{"formula": "orthorhombic BeB2C2", "sg": "Pmmn, No. 59", "case": "neutral Be-on-B antisite (BeB) (site 3 of 3), 40-atom simulation cell", "xc": "r2SCAN+rVV10", "theoretical energy separation between the highest filled and lowest empty states [eV]": 0.000}
{"formula": "orthorhombic Ga3PAs2", "sg": "C222, No. 21", "case": "neutral vacant As site (VAs) (site 1 of 3), 24-atom simulation cell", "xc": "DFT (PBEsol)", "theoretical energy separation between the highest filled and lowest empty states [eV]": 0.000}
{"formula": "ZrSnTeS3", "case": "sheet", "xc": "BEEF-vdW", "theoretical energy separation between the highest filled and lowest empty states [eV]": 0.000}
{"formula": "antiperovskite Sr3SnO", "sg": "Pm-3m, No. 221", "case": "Lu substituting for Sr (LuSr), 8.33% Lu-doped", "xc": "HSE06 hybrid DFT", "theoretical energy separation between the highest filled and lowest empty states [eV]": 0.000}
{"formula": "orthorhombic AsOF", "sg": "Pna2_1, No. 33", "case": "neutral vacant F site (VF), 24-atom simulation cell", "xc": "B3PW91", "theoretical energy separation between the highest filled and lowest empty states [eV]": 2.737, "M_tot per cell [Bohr magnetons]": 1, "highest spin moment of any atom [Bohr magnetons]": 0.408}
{"formula": "zincblende beryllium selenide", "case": "Rh substituting for Be (RhBe), 1 of 27 replaced", "xc": "HSE06 hybrid DFT", "theoretical energy separation between the highest filled and lowest empty states [eV]": 1.461, "M_tot per cell [Bohr magnetons]": 3, "highest spin moment of any atom [Bohr magnetons]": 1.711}
{"formula": "monoclinic InGaAlAs3", "sg": "C2, No. 5", "case": "Bi substituting for As (BiAs) (next to 1 Al, 1 Ga and 2 In), 1 of 18 replaced", "xc": "DFT-LDA", "theoretical energy separation between the highest filled and lowest empty states [eV]": 0.127}
{"formula": "rhombohedral double perovskite Ba2BiTaO6", "case": "Zn substituting for Bi (ZnBi), 1 of 4 replaced", "xc": "DD-RSH-CAM", "theoretical energy separation between the highest filled and lowest empty states [eV]": 0.000}
{"formula": "1T-PtS2", "sg": "P-3m1", "case": "Ni substituting for Pt, 1 in 9", "xc": "rVV10", "theoretical energy separation between the highest filled and lowest empty states [eV]": 0.035}
{"formula": "gamma-dimagnesium silicate", "case": "Sb substituting for Mg (SbMg), 1 of 16 replaced", "xc": "HSE06 hybrid DFT", "theoretical energy separation between the highest filled and lowest empty states [eV]": 1.779, "M_tot per cell [Bohr magnetons]": 1, "highest spin moment of any atom [Bohr magnetons]": 0.193}
{"formula": "triclinic K6Pt3Ge2C16N18", "sg": "P1, No. 1", "case": "dopants far apart", "xc": "N12", "theoretical energy separation between the highest filled and lowest empty states [eV]": 0.700}
{"formula": "Hg2Zn6S5Se3", "sg": "R3m", "case": "neutral S vacancy (site 1 of 5), 48-atom cell", "xc": "optPBE-vdW", "theoretical energy separation between the highest filled and lowest empty states [eV]": 0.107}
{"formula": "triclinic SrV2P4O14", "sg": "P-1, No. 2", "case": "Sb substituting for P (Sb(P)) (site 1 of 2), 1 of 8 replaced", "xc": "HSE06 hybrid DFT", "theoretical energy separation between the highest filled and lowest empty states [eV]": 2.332, "M_tot per cell [Bohr magnetons]": 8, "highest spin moment of any atom [Bohr magnetons]": 1.655}
{"formula": "monoclinic Sn2Ge2Si3", "sg": "Cm, No. 8", "xc": "HSE06 hybrid DFT", "theoretical energy separation between the highest filled and lowest empty states [eV]": 0.000}
{"formula": "monoclinic Hg3Zn4Te7", "sg": "Cm, No. 8", "case": "Cd substituting for Zn (CdZn) (site 4 of 4), 1 of 12 replaced", "xc": "DFT-LDA", "theoretical energy separation between the highest filled and lowest empty states [eV]": 0.026}
{"formula": "CuIrGeS4", "sg": "Imma", "case": "neutral Ge vacancy, 28-atom cell", "xc": "r2SCAN meta-GGA", "theoretical energy separation between the highest filled and lowest empty states [eV]": 0.000}
{"formula": "monoclinic Cd6Se5Te", "sg": "Pm, No. 6", "case": "As substituting for Se (AsSe) (site 3 of 5), 1 of 10 replaced", "xc": "HSE06 hybrid DFT", "theoretical energy separation between the highest filled and lowest empty states [eV]": 0.000}
{"formula": "trigonal In2Al2P3As", "sg": "P3m1, No. 156", "case": "Sn substituting for Al (SnAl) (next to 1 As and 3 P), 1 of 8 replaced", "xc": "HSE06 hybrid DFT", "theoretical energy separation between the highest filled and lowest empty states [eV]": 0.000}
{"formula": "hexagonal WMo2VTe8", "sg": "P-6m2, No. 187", "case": "Nb substituting for W (Nb(W)), 1 of 4 replaced", "xc": "B1WC", "remark": "doubtful: the moment doesn't fit the electron count, so bands are partly filled on this k-mesh", "theoretical energy separation between the highest filled and lowest empty states [eV]": 0.000, "M_tot per cell [Bohr magnetons]": 4.5, "highest spin moment of any atom [Bohr magnetons]": 1.194}
{"formula": "monoclinic tungstic oxide", "sg": "P2_1/c, No. 14", "case": "Ge substituting for W (GeW) (site 2 of 2), 1 of 8 replaced", "xc": "DFT-LDA", "theoretical energy separation between the highest filled and lowest empty states [eV]": 0.000}
{"formula": "monoclinic Ga7P2As2Sb3", "sg": "Cm, No. 8", "xc": "r2SCAN-L", "theoretical energy separation between the highest filled and lowest empty states [eV]": 0.000}
{"formula": "orthorhombic Cs2LiBi", "sg": "Cmcm, No. 63", "case": "Sn substituting for Bi (SnBi), 1 of 8 replaced", "xc": "DFT (PBEsol)", "theoretical energy separation between the highest filled and lowest empty states [eV]": 0.105}
{"formula": "tetragonal CdIn2O4 (cadmium indium oxide)", "sg": "I4_1/amd, No. 141", "case": "Se substituting for Cd (SeCd), 1 of 4 replaced", "xc": "DD-r2SCANH", "theoretical energy separation between the highest filled and lowest empty states [eV]": 1.797}
{"formula": "tetragonal Rb2N3I", "sg": "P4/mbm, No. 127", "case": "Se substituting for N (SeN) (5-fold site), 1 of 12 replaced", "xc": "r2SCAN0", "theoretical energy separation between the highest filled and lowest empty states [eV]": 2.663, "M_tot per cell [Bohr magnetons]": 1, "highest spin moment of any atom [Bohr magnetons]": 0.235}